When a gallium–nitrogen divacancy in GaN (charge +1, spin 1/2, about C1 symmetry, nucleus: Ga with 4 N at 1.94 to 1.95 Å, 3.5 Å from the atom with the most spin) is calculated with PBEsol on HSE06 geometries (remark: the isotropic part lacks core polarization), the isotropic ⁶⁹Ga hyperfine coupling a is -8.78 MHz and the axial ⁶⁹Ga hyperfine coupling b (A∥ = a + 2b) is 0.39 MHz.